Computed values

Calculations on H_O in the Ti₃AlC(001)–m-HfO₂(001)–Ti₃AlC(001) capacitor stack (1.6 Å from the electrode's outer plane at interface 1, at a site bonded to 2 Hf + 1 Ti, 7.5×10¹³ per cm²) with PBEsol (remark: one site in one model) yield a change in the electrode's Bader electron count caused by the defect of -0.09 and an atoms-in-molecules (AIM) net charge on the hydrogen atom of -0.73 e.
With PBEsol ΔSCF on r2SCAN+rVV10 geometries, we obtain for a surface Al atom (bonded to 6 Ni and 2 Al, and to F of the adsorbate; 0.2 Å above the adsorbate-free surface's top heavy atom; one of 2 alike) beside intact adsorbed TaF5 on pristine NiAl(110) (coverage 1.08 per nm²) (remark: its lab check passed, but had no case like this) an Al 2p3/2 binding energy shift relative to the substrate peak of 0.50 eV.